Calculated properties

r2SCAN meta-GGA predicts that an In atom (bonded to 5 O; 3.70 Å from the defect) at an O vacancy holding two H (charge 0; as two H on metals; the missing O was bonded to 3 In; nearest metals In at 2.1 Å, In at 2.2 Å, In at 2.2 Å, In at 3.0 Å and In at 3.4 Å) in amorphous mixed oxide of indium, gallium and zinc in the atomic proportions 4:1:1 (remark: not checked against measurements; a learned potential made the glass; with the core hole its sign may differ) has an initial-state In 1s binding-energy shift (relative to its element's mean in the defect-free film) of 0.23 eV and an initial-state In 1s binding-energy shift (relative to the same atom without the defect) of 0.04 eV. r2SCAN meta-GGA gives the Zn_i defect in cubic trimolybdenum silicide [Pm-3n, No. 223] a Bader charge of Zn of -0.77 e, a magnetic moment of Zn of 0 μB, a relaxation volume of 19.4 Å³, a shortest Zn-Si distance of 2.08 Å and a shortest Zn-Mo distance of 2.43 Å. r²SCAN on HSE06 geometries predicts that O on P's site next to interstitial H in zinc-blende InP [F-43m] (charge +1, spin 1/2, about C3v symmetry, nucleus: In with 4 P at 2.55 to 2.56 Å, 6.19 Å from the atom with the most spin, mean of 3 alike) (remark: this charge is never the stable one) has a net spin on the atom (in its Voronoi cell) of 0.014 electrons. r2SCAN meta-GGA predicts that a Ga atom (bonded to 5 O at 1.85 to 2.07 Å) (the lower in coupling of 2 such) in gallium zinc oxide (amorphous, 5 Ga per 1 Zn) (defect-free, quenched sample 6) (remark: such values missed their lab check; a learned potential made the glass) has a quadrupole coupling C_Q of ⁷¹Ga of -19.2 MHz and a field-gradient asymmetry η of 0.47. r2SCAN meta-GGA predicts that H bound to the Ti vacancy in hexagonal titanium carbosilicide [P63/mmc, No. 194] (the lowest of the inequivalent Ti sites, H next to 3 Ti, one Si atom moved from its own site to a site of Ti) has a shortest H-Ti distance of 1.95 Å and a distance of H from the nearest ideal Si site (a vacated one) of 1.17 Å. harmonic transition-state theory on rev-vdW-DF2 gives the reaction Ir(acac)(CO)2* → Ir(acac)(CO)* + CO* on Ir(111) precovered with 2.5 acac per nm² (1.61 nm² cell, acac: acetylacetonate) (remark: this method missed its lab check on clean surfaces' barriers; may be too fast, as any rise to the separated fragments isn't counted) a log10 of the forward rate constant in s⁻¹ (200 °C) of 11.8, a log10 of the forward rate constant in s⁻¹ (300 °C) of 12.1, a log10 of the forward rate constant in s⁻¹ (400 °C) of 12.3 and a log10 of the reaction probability per collision from the gas (300 °C, if the layer doesn't block it) of 0.0. harmonic transition-state theory on RPBE//rev-vdW-DF2 gives cleavage of the bond between Al and one CH3CH(CH2)CH3 ligand in Al(CH3CH(CH2)CH3)2(Me-amd)* yielding Al(CH3CH(CH2)CH3)(Me-amd)* and CH3CH(CH2)CH3* on the Al/Ru termination of RuAl(110) (Me-amd: N,N'-dimethylacetamidinate) (remark: the reactant is unbound in this method, so this means little) a log10 of the forward rate constant in s⁻¹ (200 °C) of 6.8, a log10 of the forward rate constant in s⁻¹ (300 °C) of 7.7 and a log10 of the forward rate constant in s⁻¹ (400 °C) of 8.4. HSE06 ΔSCF on r²SCAN+rVV10 geometries gives an F atom (bonded to 3 In of the surface) of reacted ClF3 (split into ClF2 (on In and O) and F (on In)) on adsorbate-free In2O3(111) in the bixbyite structure (coverage 0.56 per nm²) (remark: its lab check passed, but had no case like this; other products may be lower) a core-level F 1s binding energy (from the vacuum level of the adsorbate-free surface, calibrated to one measured line) of 689.55 eV. r2SCAN meta-GGA predicts that the (Li_Zn–v_Zn) defect complex in zinc monoselenide (charge -1, Cs symmetry, atom: the defect's Li, with 3 Se as neighbours) has an on-site force constant (stiffest axis, with all other atoms held) of 4.25 eV/Å², an on-site force constant (middle axis, with all other atoms held) of 3.20 eV/Å² and an on-site force constant (softest axis, with all other atoms held) of 1.01 eV/Å². rev-vdW-DF2 predicts that the band of the antisymmetric C-H stretch of CH3 bonded to N (the higher in wavenumber of 2 such; 6 modes per cell) at the reacting site after the step Zr-O-H* + Hf(NMe2)4 → Zr-O-Hf(NMe2)3* + HNMe2 (earlier: ZrCl4 binds at O-H and loses Cl as HCl, then H2O replaces the grafted group's Cl with OH, releasing HCl (three times)) on α-cristobalite SiO2(101) surface with 4.9 single silanol groups per nm² (1.6 nm² cell) (remark: the product may have lower forms) has a mean length of the stretching bonds of 1.103 Å. PBEsol on HSE06 geometries predicts that the (O_C–O_C) defect complex in cubic diamond (carbon) (charge -1, spin 1/2, about Cs symmetry, nucleus: O with 2 C at 1.37 Å, part of the defect, 2.61 Å from the atom with the most spin) has an isotropic ¹⁷O hyperfine coupling a of -3.96 MHz, an axial ¹⁷O hyperfine coupling b (A∥ = a + 2b) of -9.57 MHz, a quadrupole coupling eQVzz/h of ¹⁷O of -12.6 MHz and a net spin on the atom (in its Voronoi cell) of 0.048 electrons. rev-vdW-DF2 predicts that SiH3SiHSiH3 adsorbed on Si-terminated NbSi2(10-12) precovered with 9.1 Cl per nm² (1.53 nm² cell) (remark: this method missed its lab check on clean surfaces; the surface itself rearranges; the layer rearranges into a higher form than its reference, and a lower one may exist; an adsorbed state may be short-lived; the layer has a lower arrangement that the search missed; the search may have missed a lower arrangement of the layer; may include a further rebuilding of the surface) has a change in adsorption energy from the clean surface (positive if weaker) of 1.67 eV. r²SCAN+rVV10 predicts that Al-Mo co-doped m-HfO2 (P21/c), 6.25 cat% Al and 3.12 cat% Mo (stress-free, one quasi-random Hf29Al2MoO64 cell) (remark: not checked against measurements) has an energy relative to the polar Pca21 phase of -40.3 meV per formula unit. TASK predicts that a regular Si atom (as a self-trapping site) near the interface of La-doped HfO2/SiO2 on Si(001) (2.0 Å into the amorphous SiO2 from interface 4, the lower (001) face of Si against SiO2, at a site bonded to 4 O) (remark: one site in one model; shallow levels aren't counted) has a stable charge across the gap of Si of 0.00 e. r2SCAN meta-GGA predicts that the Ti vacancy on Si/Ti-terminated C54 TiSi2(100) (ideal cut, with a the shortest axis and c the longest) (remark: not checked against measurements; may depend on the cell's size; may not be converged with the cell's size; this ideal face wouldn't be stable in equilibrium) has an effective formation energy (against the bulk, stoichiometric crystal at 300 °C) of -1.11 eV. PBEsol on r²SCAN+rVV10 geometries gives a t-HfO2 (112) slab in vacuum (P42/nmc, 8 cation layers) (indexed on a 3.6 × 3.6 × 5.2 Å cell, with 1 × (O replaced by NH) on each face per 36 Å² cell) (remark: not checked against measurements; it may have no barrier to the lower form; only metastable) a surface energy (mean of both faces, relative to the crystal and free NH3 and H2O at 0 K) of 1.96 J/m² and an energy relative to the bulk monoclinic (P21/c) phase and free NH3 and H2O at 0 K of 692.1 meV per cation.